DFT results

Calculations on MoPaAlO7 (R3m, no. 160) with r²SCAN yield a calculated band gap of 3.31 eV.
With HSE, we obtain for SnPtTe (Pca21, no. 29) a calculated band gap of 0.16 eV.